C vacancy near the SiO2/4H-SiC(1-100) interface, 4H-SiC side of interface 2, 0.2 Å deep, O_1Si_3 site | HSE06 (remark: one site in one model; a metastable level; the defect moves or rebonds away from this site; includes a wider rearrangement of the stack; this method missed its lab check; includes rebonding) | vertical transition level for charge +2 to +1 above the VBM of 4H-SiC: 3.24 eV | Franck-Condon shift in the final state of the +2 → +1 charge transition: 2.70 eV | mass-weighted structural difference between the equilibrium geometries in charge states +2 and +1: 12.9 amu^½ Å